As measured, PbO (phase not stated) has a density of 9.14 g/cm³ (298 K). optB86b-vdW predicts that PbO (Pmn21) has a crystallographic density Dx of 9.77 g/cc and an E_hull (compound itself excluded from the hull) of 20 meV atom⁻¹.
r2SCAN gives Co2Ir3Pd3 (P-3m1) a crystallographic density Dx of 15.26 g/cc, an E_coh per atom of 5.37 eV/atom and a DOS(EF) of 0.832 per eV per atom.
Measurements on MgFe2O4 (spinel, Fd-3m) find a density of 4.52 g/cm³ (X-ray density). r2SCAN predicts that orthorhombic MgFe2O4 (Imma) has a crystallographic density Dx of 4.57 g/cc and an E_coh per atom of 5.28 eV/atom.
r2SCAN+U predicts that rhombohedral PbMn4O5 (R-3m) has an average volume per atom of 12.1 Å3/atom.
r2SCAN predicts that tetragonal LiBa2CuN2 (P42/mnm) has a shear modulus G of 24 GPa and a Young's modulus of 63 GPa.
PBE predicts that Cs2NaAlF6 (R-3m) has a formation energy of -3.15 eV/atom.
PBE gives orthorhombic CeTi2N4 (Cmcm) a formation energy of -1.38 eV/atom.
r2SCAN+rVV10 gives trigonal LuGaBr (P-3m1) a formation energy of -1.28 eV/atom.